When WSnBaO6 (space group P312) (on the lattice of BaPtWO6) is calculated with r2SCAN, the mean distance to the nearest neighbour is 2.021 Å and the mean distance from the Sn site to its 6 nearest neighbours is 2.044 Å.
We ran r2SCAN on LaAuSi (space group Pmmm) (on the lattice of LaZnSi) and found that its mean distance to the nearest neighbour is 2.653 Å and its mean distance from the Au site to its 3 nearest neighbours is 2.480 Å.